Q: What does r2SCAN meta-GGA give for Ba5SnGe2 [I4/mcm]?
A: The electrons per atom (filled shells, Ge 4s) is 1.7, the band centre from the Fermi level (filled shells, Ge 4s) is -7.59 eV, the electrons per atom (filled shells, Ge 4p) is 4.0 and the band centre from the Fermi level (filled shells, Ge 4p) is -1.41 eV.

Task: estimate the r2SCAN meta-GGA result for Ca₂Zn₃In₅ [Ibam].
Answer: electrons per atom (filled shells, Zn 3d) 10, band centre from the Fermi level (filled shells, Zn 3d) -7.62 eV, electrons per atom (filled shells, In 5s) 1.3, band centre from the Fermi level (filled shells, In 5s) -5.78 eV, electrons per atom (filled shells, In 5p) 2.8 and band centre from the Fermi level (filled shells, In 5p) -2.82 eV

Task: estimate the r2SCAN meta-GGA result for FrK₂PdF₅ [P4/mbm].
Answer: electrons per atom (filled shells, K 3p) 6.0, band centre from the valence band top (filled shells, K 3p) -11.01 eV, electrons per atom (filled shells, Pd 4d) 8.4, band centre from the valence band top (filled shells, Pd 4d) -1.12 eV, electrons per atom (filled shells, F 2p) 5.7 and band centre from the valence band top (filled shells, F 2p) -2.72 eV

Q: What does r2SCAN+U give for Sr2NpZrO6 [C2/m]?
A: The electrons per atom (filled shells, O 2p) is 5.0 and the band centre from the valence band top (filled shells, O 2p) is -3.17 eV.